Calculated properties

According to DFT (PBEsol), the tetragonal PdNiSn₄(101) surface (space group P4/mmm, #123) (d_slab = 14.6 Å) has a calculated bandgap energy of 0.00 eV.